Simulation summary

| Crystal | System | Method | Remark | ¹⁷O quadrupole coupling constant (C_Q) [MHz] |
|---|---|---|---|---|
| amorphous InGaZnO₄ quenched at 3 K/ps | O atom (bonded to 2 In and 1 Ga; 3.98 Å from the defect) at an O vacancy (charge +2; the missing O was bonded to 2 Ga and 1 Zn; nearest metals Ga at 1.9 Å, Zn at 1.9 Å, Ga at 2.0 Å, Zn at 3.2 Å and Zn at 3.3 Å) | LAK on r2SCAN geometries | such values missed their lab check; a learned potential made the glass | 4.37 |